According to r²SCAN, trigonal Na₂LiRhH₆ (sodium lithium rhodium hydride) [P3̄m1] has a K0 of 21 GPa.